{"formula": "Si2H6 on substrate-free monolayer h-BN", "case": "adsorbed without dissociation, 0.74/nm²", "xc": "RPBE-D3//r2SCAN+rVV10", "remark": "not checked against measurements", "adsorption energy (negative if bound) [eV]": -0.27}